DFT results

Within LDA, Mg/Ge co-substituted wurtzite AlN with cation-site fractions of 4.17% Mg and 4.17% Ge (stress-free, one quasi-random Al44Mg2Ge2N48 cell) is found to have a c-axis longitudinal speed of sound under open-circuit conditions of 10.68 km s⁻¹.